First-principles data

r²SCAN+rVV10 predicts that the reaction H(g) → H(surface) on initially bare TiN(100), after adsorbing 22.4 H per nm² (0.71 nm² cell) (remark: not checked against measurements; a rebuilt layer, which a real surface needn't reach) has an avg. reaction energy, zero to current coverage of -2.30 eV.
ωB97M-V/SMD//B3LYP-D4 with no outer waters gives the [RuF₂(OH)₃(H₂O)]²⁻ dianion in the aqueous phase (octahedral coordination, spin doublet) an E(HOMO) of -7.374 eV, a LUMO energy (may be a diffuse state) of 0.933 eV, a solvation energy from a continuum solvent model of -988.2 kJ/mol and a dipole moment (origin at the center of mass) of 6.76 D.
DFT (LDA) gives wurtzite AlN with La on 25% of the cation sites (stress-free, one quasi-random Al36La12N48 cell, single domain) (remark: the same calculation in r2SCAN+rVV10 missed its lab check) a d33 of 8.3 pm/V, a d31 of -4.6 pm/V, a d15 of -10.6 pm/V and a substrate-clamped piezoelectric response d33,f along c of 4.79 pm/V.
PBEsol ΔSCF on r²SCAN geometries predicts that Sn on In's site next to a vacancy of In in bixbyite In2O3 (Ia-3) (charge -2, on the In site with 6 O at 2.18 Å and the In site with 6 O at 2.13 to 2.23 Å, atom: Sn with 6 O at 2.01 to 2.20 Å, part of the defect) (remark: such values missed their lab check, which had only other elements) has a Sn 3d core-level shift with respect to Sn_In in the +1 charge state of -1.11 eV.